Simulation summary

| Crystal | Symmetry | Method | V/N [Å^3/atom] |
|---|---|---|---|
| ScHfCuGa | F-43m | MACE-MPA-0 (machine-learned potential) | 17.7 |
| MgRuO4 | P21/c | DFT-r2SCAN | 10.6 |
| BaAu2SnSeS3 | P1 | PET-OMat-S (machine-learned potential) | 28.5 |
| Sc2BiS | R-3m | MACE-MPA-0 (machine-learned potential) | 21.9 |
| In2Al5GaTe4S4 | Cm | r2SCAN+D3(BJ) | 27.0 |
| InAl2NP2 | Imm2 | r2SCAN-L | 18.2 |
| Rb4Al3In3 | Imm2 | DFT-HSE06 | 35.6 |
| Cd4HgS2Te2Se | Cm | DFT-PBEsol | 29.1 |
| Hf5TiPdSb | Pmm2 | DFT-r2SCAN | 20.0 |
| NiCuAl | Cmcm | DFT-PBEsol | 11.6 |
| ScWN3 | P21/m | MACE-MPA-0 (machine-learned potential) | 13.8 |
| SrCdCr2O8 | I-4m2 | PET-MAD-S 1.6 (machine-learned potential) | 14.2 |
| CoNi11Zn4C2 | Fmmm | SevenNet-0 (machine-learned potential) | 11.0 |
| Fe6Co5NiPt2 | Amm2 | EAM (force field) | 11.5 |
| Sc9Bi3C2N | P-3m1 | PET-OMat-S (machine-learned potential) | 18.9 |
| Cr12Co3Ru | Fm-3 | DFT-r2SCAN | 11.3 |
| Ir2In5 | C2/c | DFT-PBEsol | 20.2 |
| Cd3Zn2SeTe4 | R3m | PET-MAD-S 1.6 (machine-learned potential) | 31.2 |
| Ti3MoRh2 | P4/mmm | DFT-PBEsol | 14.7 |
| InTiF5 | Imm2 | PET-MAD-S 1.6 (machine-learned potential) | 18.8 |
| Ba3CaAu2O4Cl2 | Pm | DFT-HSE06 | 24.3 |
| HfTiZrNi4Si4 | Imm2 | PET-OMat-S (machine-learned potential) | 13.8 |
| Nb3Co4Ge4 | Immm | DFT-PBEsol | 13.6 |
| WMo2STeSe4 | Cm | r2SCAN+rVV10 | 21.2 |
| ScCo2BSi | I4mm | DFT-r2SCAN | 11.6 |
| Ti2Mo3Si3 | Ibam | r2SCAN+D3(BJ) | 14.3 |
| In2PAs | P4/mmm | DFT-PBEsol | 21.4 |
| Cr4CoIr3C2 | Cm | SevenNet-l3i5 (machine-learned potential) | 11.3 |
| V5Se2S2 | C2/m | DFT-PBEsol | 14.4 |
| SrPd2As2P2 | Immm | OFR2 | 21.0 |
| Sr2PtAl | R3m | DFT-r2SCAN | 34.1 |
| Zr6AlGaP | P-6 | DFT-HSE06 | 20.1 |